First-principles data

r²SCAN gives Th2CmO6 (space group P-3m1) a per-atom curium 5f orbital population (occupied states) of 6.8, a Cm 5f band centre vs. EF (occupied states) of -1.83 eV, a n(O 2p) per atom summed over filled states of 4.7 and a centre of gravity of the occupied O 2p states with respect to the Fermi energy of -2.29 eV.